Within r²SCAN, tetragonal ScHfP2 (No. 141) is found to have a plasma frequency of 5.16 eV, a rms Fermi velocity of 7.24 ×10⁵ m/s, a resistivity times mean free path of 14.4 ×10⁻¹⁶ Ω m², a lowest plasma frequency of 4.48 eV, a highest plasma frequency of 5.46 eV and a resistivity times mean free path along best axis of 13.4 ×10⁻¹⁶ Ω m².
Within r²SCAN, monoclinic Sr3Mg2Al4 (No. 12) is found to have a plasma frequency of 2.91 eV, a rms Fermi velocity of 4.52 ×10⁵ m/s, a resistivity times mean free path of 28.1 ×10⁻¹⁶ Ω m², a lowest plasma frequency of 2.17 eV, a highest plasma frequency of 3.27 eV and a resistivity times mean free path along best axis of 22.2 ×10⁻¹⁶ Ω m².